Simulation summary

native tungsten oxide, modeled as amorphous WO<sub>3</sub> with 4.1 OH groups per nm², relative to amorphous SiO<sub>2</sub> with 4.1 OH groups per nm², initial uptake of MoCl5 after the inhibitor (dimethylamino)trimethylsilane (100 Pa; a full layer wherever it stays), precursor gas at 10 Pa by transition-state theory on HSE06-D3(BJ)//r2SCAN+rVV10 (no better than guessing on published processes) (remark: r2SCAN+rVV10 missed its lab check on sticking probabilities; first steps on ideal surfaces, not a film's selectivity; one patch of a glass that a learned potential made; the limits are for a further step that takes 1 s or no time; the slab has a lower form; this approach missed its lab check on selectivity; uptake on oxidised W may be too high) -> lower limit of the base-10 logarithm of the rate of uptake on oxidised W relative to that on SiO<sub>2</sub> at 250 °C 2.3, log10 of the oxidized-W/SiO<sub>2</sub> uptake rate ratio, upper limit, at 250 °C 4.6